Calculated properties

Crystal & System & Functional & Remark & Result \\
\hline
β-Si$_{3}$N$_{4}$ & N monovacancy, most favourable atomic arrangement for each defect charge & r2SCAN meta-GGA & not checked against measurements & transition level above valence band (+1/0) 2.22 eV; pressure coefficient of the transition level's height above the valence band (+1/0) 4 meV/GPa; pressure coefficient of the transition level's depth below the conduction band (+1/0) 11 meV/GPa \\
monoclinic HfO$_{2}$ & Mo in an interstitial position & HSE06 hybrid DFT & a lower state may be missing; less sure for a partly filled d or f shell; a charge may not be stable; an unsure finite-size correction; the carriers may be the host's own; the host's gap may be too narrow; this method missed its lab check & transition level above valence band (+6/+5) 0.27 eV; transition level below conduction band (+6/+5) 5.42 eV \\